First-principles data

PBEsol predicts that a Sn$_{12}$CuAu$_6$(11$\bar{2}$0) slab (space group R$\bar{3}$) (d$_{slab}$ = 12.1 Å) has a surface energy of 0.67 J/m².
PBEsol predicts that a V$_5$Ge(010) slab (space group Cmmm) (d$_{slab}$ = 12.2 Å) has a surface energy of 3.27 J/m².